cubic Rb2SeI6 (Fm-3m, No. 225) by DFT-LDA -> conduction-band effective mass 0.25 m_e
hexagonal GdRhGa (P-62m, No. 189) by DFT (PBEsol) -> ΔE_f -0.85 eV per atom
monoclinic In2Ga2GeO8 (C2/m, No. 12) by revTPSS -> conduction-band effective mass 0.23 m_e
cubic Ir7Cd (Fm-3m, No. 225) by GFN1-xTB (tight binding) -> longitudinal acoustic velocity (polycrystalline average) 4.046 km/s, speed of sound (shear waves, polycrystal) 2.211 km/s, Debye temperature derived from elastic moduli 294.2 K
monoclinic Mg2HgSe2Te (Cm, No. 8) by r2SCAN meta-GGA -> shear modulus (VRH average) 15.26 GPa, Hill-averaged Young's modulus 41.16 GPa, ν (Hill average) 0.349, longitudinal acoustic velocity (polycrystalline average) 3.619 km/s, speed of sound (shear waves, polycrystal) 1.744 km/s
rhombohedral Ba4MgIn3 (R-3m, No. 166) by HSE06 hybrid DFT -> atomic volume 39.5 Å^3/atom
VSe (Cmcm) by DFT (PBEsol) -> unit-cell parameter a 3.781 angstrom, lattice constant b 5.960 angstrom, lattice constant c 5.939 angstrom, crystal density 6.449 g/cc, average nearest-neighbour interatomic distance 2.552 angstrom
rhombohedral As2SeTe2 (R-3m, No. 166) by r2SCAN meta-GGA -> computed minimum direct band gap 0.653 eV
monoclinic Ca2Sn3O8 (C2/m, No. 12) by r2SCAN meta-GGA -> ΔE_f -2.37 eV per atom
tetragonal Ru3Co2 (I4/mmm, No. 139), uniaxially strained by +2.4% along [001] by DFT (PBEsol) -> computed band gap 0.00 eV
UCoAl (P-62m) by PET-OMat-S (machine-learned potential) -> atomic volume 16.6 Å^3/atom
tetragonal ZrIr2Co (P4/mmm, No. 123) by HSE06 hybrid DFT (remark: without LO-TO splitting) -> highest optical phonon frequency at Γ 230 cm-1
rhombohedral ZnPb3S4 (R-3m, No. 166) by PET-OMAD-S (machine-learned potential) -> atomic volume 22.9 Å^3/atom
monoclinic Ag2CdSiS2Se2 (C2, No. 5), (001) in-plane biaxial strain of +1.6% by PBEsol+D3(BJ) -> conduction-band effective mass 0.14 m_e
monoclinic WMo2VO8 (P2/m, No. 10) by optB88-vdW+U -> D(E) averaged from about 0.4 eV below to about 0.4 eV above E_F 0.436 states/eV per atom
W2Pt2AgAu (Imma) by MACE-MPA-0 (machine-learned potential) -> atomic volume 16.4 Å^3/atom
cubic MnCu2Ga (F-43m, No. 216) by MACE-MPA-0 (machine-learned potential) -> lowest q = 0 optical phonon frequency ν_opt (minus sign if imaginary) 139.7 cm-1
orthorhombic In2GaS (Cmcm, No. 63), (010) in-plane biaxial strain of -1% by SCAN+rVV10 -> D(E) averaged from about 0.2 eV below to about 0.2 eV above E_F 0.346 states/eV per atom
Ba2Li4Sn2SeS5Te2 (Cm) by HSE06 hybrid DFT -> computed band gap 2.60 eV
trigonal Cd2Al2Se3Te2 (P-3m1, No. 164), (0001)-plane biaxial strain: +3%, cell clamped out of plane by HSE06+D3 -> computed band gap 1.79 eV
L12 TiPd3 (Pm-3m, No. 221), uniaxially strained by -1.2% along [111] by HSE06 hybrid DFT -> computed band gap 0.00 eV
orthorhombic ordered Be2Hf0.25Ti0.75 (Fmmm, No. 69), in the unit cell of Be8HfZr3 by r2SCAN+SOC -> D(E) averaged from about 0.4 eV below to about 0.4 eV above E_F 0.654 states/eV per atom
Rh2Al3 (P-3m1) by HSE06 hybrid DFT -> ΔE_f -1.01 eV per atom
tetragonal HfTiN2H2 (P4mm, No. 99) by DFT (PBEsol) -> atomic volume 10.2 Å^3/atom
cubic Cr3Co (Pm-3n, No. 223), uniaxially strained by +0.8% along [001] by DFT (PBEsol) -> E(ε) − E(0) 0.870 meV atom⁻¹, uniaxial tensile stress (negative in compression) 3.369 GPa
rhombohedral AISe (R-3m, No. 166) by MS1 -> D(E) averaged from about 0.4 eV below to about 0.4 eV above E_F 0.291 states/eV per atom
hexagonal La3Pt2CuIn3 (P-62m, No. 189) by HSE06 hybrid DFT -> D(E) averaged from about 0.2 eV below to about 0.2 eV above E_F 0.469 states/eV per atom
tetragonal V5MnOs4 (P4/mmm, No. 123) by MACE-MPA-0 (machine-learned potential) -> atomic volume 13.3 Å^3/atom
monoclinic Fe4Pt3Ni2 (C2/m, No. 12), in the unit cell of Fe4Pt3Pd2 by r2SCAN meta-GGA -> D(E) averaged from about 0.2 eV below to about 0.2 eV above E_F 0.679 states/eV per atom, spin polarization near E_F -56.80 %, max. atomic spin moment m_s 3.250 Bohr magnetons
AgTeS2 (Pmn21) by HISS+SOC -> D(E) averaged from about 0.2 eV below to about 0.2 eV above E_F 0.116 states/eV per atom
monoclinic AuSnP (C2, No. 5) by r2SCAN meta-GGA -> crystal density 8.298 g/cc, average nearest-neighbour interatomic distance 2.405 angstrom, unit-cell parameter a 7.596 angstrom, lattice constant b 6.360 angstrom, lattice constant c 6.486 angstrom, β (conventional cell) 117.7 °
tetragonal LaNiSi (I41md, No. 109) by DFT (PBEsol) -> ΔE_f -0.73 eV per atom